## Cu2HgGeS2Te2 in Fmm2, No. 42, magnesium dopant on a copper site (MgCu), 1 in every 8 substituted
r2SCAN results
lattice constant a: 8.501 Å
lattice constant b: 8.352 Å
lattice constant c: 11.14 Å
mean distance from the doped site to its 4 nearest neighbours: 2.626 Å
change in volume per atom: 2.332 %